{"formula": "ScRu3Sn2 intermetallic", "sg": "P-3m1, No. 164", "case": "neutral vacant tin site (site 2 of 3), pure-element reservoirs, 36-atom supercell", "xc": "r2SCAN-L", "remark": "doubtful: it includes the strain energy of another functional's geometry", "formation energy E_f [eV]": 2.91}
{"formula": "K2S2O5", "sg": "P21/m, No. 11", "case": "neutral vacant potassium site (site 2 of 2), pure-element reservoirs, 36-atom supercell", "xc": "DFT (PBEsol)", "formation energy E_f [eV]": 4.04}
{"formula": "RuCuAl4 intermetallic", "sg": "I4/mmm, No. 139", "case": "neutral aluminum-on-ruthenium antisite, pure-element reservoirs, 24-atom supercell", "xc": "optB88-vdW", "formation energy E_f [eV]": 2.42}
{"formula": "MnPd6Al", "sg": "P4/mmm", "case": "neutral Pd vacancy (next to 4 Mn and 8 Pd), 32-atom cell, from the pure elements", "xc": "DFT (PBEsol)", "formation energy E_f [eV]": 1.91}
{"formula": "Ni5GeS2", "sg": "I4/mmm, No. 139", "case": "neutral germanium-on-sulfur antisite, pure-element reservoirs, 32-atom supercell", "xc": "r2SCAN+rVV10", "formation energy E_f [eV]": 1.49}
{"formula": "Sr9In3O2 (strontium indium oxide)", "sg": "P-3m1, No. 164", "case": "neutral indium-on-strontium antisite (12-fold site), pure-element reservoirs, 28-atom supercell", "xc": "vdW-DF3-opt1", "remark": "doubtful: it includes the strain energy of another functional's geometry", "formation energy E_f [eV]": 0.80}
{"formula": "Nb5Ge", "sg": "Cmmm", "case": "neutral Nb vacancy (site 2 of 3), 24-atom cell, Ge-rich", "xc": "DFT (PBEsol)", "formation energy E_f [eV]": 2.72}
{"formula": "Co7Al", "sg": "Fm-3m", "case": "neutral Al-on-Co antisite (next to 12 Co), 32-atom cell, Al-rich", "xc": "DFT (PBEsol)", "formation energy E_f [eV]": -1.03}
{"formula": "La6NiSn2 intermetallic", "sg": "P31m, No. 157", "case": "neutral vacant tin site, pure-element reservoirs, 27-atom supercell", "xc": "r2SCAN meta-GGA", "remark": "doubtful: the cells may differ in a second way, such as a distortion that only some of them made, so their differences needn't come from the stated change", "formation energy E_f [eV]": 2.96}
{"formula": "BaPtS6", "sg": "P-1", "case": "neutral Pt-on-S antisite (next to 1 Pt and 1 S), 24-atom cell, from the pure elements", "xc": "DFT (PBEsol)", "formation energy E_f [eV]": 1.41}
{"formula": "YRh2Zn3 intermetallic", "sg": "P6/mmm, No. 191", "case": "neutral vacant yttrium site, pure-element reservoirs, 36-atom supercell", "xc": "r2SCAN meta-GGA", "formation energy E_f [eV]": 4.02}
{"formula": "TlBaO6I", "sg": "P312, No. 149", "case": "neutral native oxygen interstitial, pure-element reservoirs, 27-atom supercell", "xc": "SevenNet-0 (machine-learned potential)", "formation energy E_f [eV]": 1.00}
{"formula": "Y12Ni6Sn intermetallic", "sg": "Im-3, No. 204", "case": "neutral tin-on-nickel antisite, pure-element reservoirs, 38-atom supercell", "xc": "DFT (PBEsol)", "formation energy E_f [eV]": 0.03}
{"formula": "TaNbP2 (tantalum niobium phosphide)", "sg": "Pc, No. 7", "case": "neutral native phosphorus interstitial, pure-element reservoirs, 32-atom supercell", "xc": "vdW-DF3-opt2", "remark": "doubtful: it includes the strain energy of another functional's geometry", "formation energy E_f [eV]": 3.73}
{"formula": "Ca2PbI6 (calcium lead iodide)", "sg": "P-31m, No. 162", "case": "neutral vacant calcium site, pure-element reservoirs, 27-atom supercell", "xc": "r2SCAN+D3(BJ)", "formation energy E_f [eV]": 7.31}
{"formula": "Ca4PdAu2Ag", "sg": "R-3m", "case": "neutral Ag vacancy, 32-atom cell, from the pure elements", "xc": "r2SCAN meta-GGA", "formation energy E_f [eV]": 0.40}